Simulation summary

We ran r2SCAN on a niobium-on-gallium substitution in α-gallium nitride (most stable configuration of each charge state) (remark: not checked against measurements) and found that its minimum principal component of the elastic dipole tensor, charge state +1, Fermi level at the valence band maximum (positive for expansion) is 3.0 eV, its second-largest principal value of the elastic dipole tensor Pij at q = +1 with the Fermi level at the valence band edge (positive sign for expansion) is 8.9 eV and its most positive principal value of the elastic dipole tensor for charge state +1, Fermi level pinned at the VBM (positive for an expansive defect) is 11.5 eV.

When an O atom (bonded to 2 Ga and 1 Zn at 1.83 to 2.05 Å) (the lower in coupling of 2 such) in amorphous GaZnO_x (Ga/Zn = 5/1) (quenched structure 4, no defects) is calculated with r2SCAN (remark: such values missed their lab check; a learned potential made the glass), the oxygen-17 quadrupolar coupling C_Q is 4.85 MHz and the asymmetry ηQ of the quadrupole coupling tensor is 0.34.

When a complex of a calcium-on-zirconium substitution and a niobium-on-zirconium substitution in m-zirconia (most stable configuration of each charge state) is calculated with r2SCAN (remark: the pair may not be bound; not checked against measurements), the (3-/2-) defect level above the top of the valence band is 4.11 eV, the pressure derivative of the (-2/-3) level position above the valence-band maximum is 33 meV/GPa and the pressure coefficient of EC − ε(-2/-3) is -33 meV/GPa.

We ran ωB97X-D3(BJ) on the gas-phase conversion of Si(NH2)(OCH3)3 to Si(NH2)2(OCH3)2 via protonolysis by NH3 with release of CH3OH and found that its ΔS‡(298 K, 1 bar) relative to separated reactants on the singlet surface is -182.0 J/(mol K) and its ZPE contribution to ΔH‡ relative to the separated reactants on the singlet surface is 3.3 kJ mol⁻¹.

When an N atom (bonded to 2 C and Sn; one of 2 alike) of intact adsorbed Sn(NMe2)4 on dried amorphous SiO2, with strained, exposed Si and 1.4 free OH per nm² (coverage 0.69 per nm²) is calculated with PBEsol ΔSCF on r2SCAN+rVV10 geometries (remark: its lab check passed, but had no case like this; one small patch, and a learned potential made the glass; the surface is metastable, as it has a lower form), the N 1s core-level binding energy (CLBE, from the surface's pre-adsorption vacuum level, aligned to one measured peak) is 404.46 eV.

We ran HSE06 ΔSCF on r2SCAN+rVV10 geometries on a surface O atom (bonded to 3 Hf, and to Al of the adsorbate; 3.1 Å below the adsorbate-free surface's top heavy atom) beside intact adsorbed AlEt3 on am-HfO2 with a surface F concentration of 6.7 at./nm² (coverage = 0.84/nm2) (remark: its lab check passed, but had no case like this; one small patch, and a learned potential made the glass; the surface is metastable, as it has a lower form) and found that its O 1s core-level binding energy (CLBE, from the surface's pre-adsorption vacuum level, aligned to one measured peak) is 536.50 eV and its O 1s chemical shift referenced to the substrate's own O 1s line is 0.88 eV.

We ran rev-vdW-DF2 on the surface reaction HCOOH_ads → COOH_ads + H_ads on Mo(110) with 5.3 × 10¹⁴ cm⁻² of preadsorbed I (slab cell with a surface area of 1.12 nm²) (remark: this method missed its lab check on clean surfaces' barriers; the barrier may be too high, as the path starts above the reactants' lowest state; the layer rearranges into a higher form than its reference, and a lower one may exist) and found that its activation energy (Ea) relative to the adsorbed reactant state is 0.35 eV, its activation barrier for the back reaction starting from separately adsorbed products is 0.91 eV and its TS energy shift, covered minus clean surface, gas-referenced is 0.78 eV.

When CH3OH* on Al-terminated Ni2Al3(10-11) is calculated with detailed balance with unit sticking on optB88-vdW//rev-vdW-DF2 (remark: the same calculation in rev-vdW-DF2 missed its lab check on binding energies), the log10(k_des/s⁻¹) at 200 °C is 6.5, the log10(k_des/s⁻¹) at 300 °C is 8.1 and the log10(k_des/s⁻¹) at 400 °C is 9.2.

We ran PBEsol on the band of the Si-Cl stretch of Cl bonded to Si (one mode per cell) at the reacting site before the step Cl* + H* → HCl(g) (with one atom from each of two neighbouring top atoms that aren't dimerised (SiH-Cl and GeH-H); each site atom also has an outer H) on Si(001)-2×1 with adsorbed H on all spectator sites (2.4 nm² per periodic cell) and found that its d_avg of the bonds involved in the stretching mode is 2.079 Å.

When the reaction in which H2O2 in water oxidizes the silicon–germanium bond of the SiGe model cluster Si(GeH3)(OH)2-GeH3 (no further explicit waters, etchant at 1 mol/L, one-step oxidation) is calculated with PBE0-D3(BJ)/SMD//B3LYP-D4 (remark: this method missed its lab check), the free energy of the pre-reaction complex with respect to the isolated reactants at 25 °C is 22.1 kJ mol⁻¹, the relative Gibbs energy of the TS referenced to separated reactants (Si-O forms, Ge-O forms, Si-Ge breaks, O-O breaks, H transfers, 25 °C) is 111.7 kJ mol⁻¹ and the free energy of the product complex with respect to the isolated reactants at 25 °C is -442.9 kJ mol⁻¹.

We ran HSE06 on a Ge vacancy near the SiO2/Si0.75Ge0.25(110) interface (Si0.75Ge0.25 strained to Si) (4.6 Å from the interface 2 plane, in Si0.75Ge0.25, coordinated to 4 Si) (remark: one site in one model; the defect moves or rebonds away from this site; this method missed its lab check) and found that its Fermi-contact term A_iso for Si-29, atom of highest spin density, q = +1 is -215.1 MHz.

When a parallel-plate capacitor of wurtzite-type Al0.86B0.14N(0001) with both Cu(111) plates grounded (8 ML (cation planes), zigzag-chain ordered alloy, fcc Cu strained in-plane to the film, ideal abrupt interfaces, single domain, interface that P points into) is calculated with r2SCAN+rVV10 (remark: not checked against measurements; the electrode is strained by up to 6.1%), the N_contacts/A for Al(film)–Cu(electrode) is 32.3 per nm², the minimum distance between Al in the film and Cu in the electrode is 2.50 Å and the average Al(film)–Cu(electrode) bond length is 2.76 Å.

When the gas-phase ligand exchange W(CH3)6 + AlCl3 → W(CH3)5Cl + Al(CH3)Cl2 is calculated with ωB97X-D3(BJ), the length of the first reactant's tungsten–carbon bond undergoing reaction is 2.13 Å, the Mayer bond order (MBO) of the reactive W–C bond in the first reactant is 1.09, the Hirshfeld partial charge on the W atom of the first reactant is 0.64 e, the R_Al–Cl (reacting bond in reactant 2) is 2.07 Å, the Mayer bond index for the Al-Cl bond that reacts in the second reactant is 1.27 and the Hirshfeld charge on Al in the second reactant is 0.54 e.

When H3O⁺-mediated Si–O bond hydrolysis in Si(OH)2F–OSi(OH)3 (SiO2 cluster model) in aqueous solution (2 added explicit waters, c(etchant) = 1 mol/L, along the associative path) is calculated with ωB97M-V/SMD//B3LYP-D4 (remark: this method missed its lab check; in ωB97M-V/SMD it lies below a neighboring minimum, so is no barrier from that side; probably too high, as the hydronium must stay beside the bond), the G_rel of the 3rd TS (Si–O bond scission with H transfer, T = 25 °C, zero at isolated reactants) is 77.8 kJ mol⁻¹.

We ran PW6B95-D3(BJ)//ωB97X-D3(BJ) on the product complex of the gas-phase protolysis Sc(Me-amd)Cp2 + CH3OH → Sc(CH3O)Cp2 + HMe-amd (singlet; HMe-amd: N,N'-dimethylacetamidine, Me-amd: N,N'-dimethylacetamidinate) (remark: not checked against measurements) and found that its H(298 K) − ΣH(free reactants, 298 K) is -83.8 kJ mol⁻¹.

We ran HSE06 ΔSCF on a Hf atom (bonded to 1 H at 2.02 Å and 7 O at 2.07 to 2.29 Å; bonded to the added H; 3.7 Å into the orthorhombic Hf0.5Zr0.5O2 from the interface) at interstitial H (charge -1; 4.2 Å into the orthorhombic Hf0.5Zr0.5O2 from the interface) in a stack of amorphous SiO2 with an orthorhombic Hf0.5Zr0.5O2(100) overlayer (remark: atoms' shifts narrowly missed their lab check; one small model of the interface; the alloy is an ordered stand-in; the frozen core made Hf's shifts 21% too large in test molecules) and found that its Hf 4f core-level shift relative to the same atom in the defect-free structure is -0.32 eV.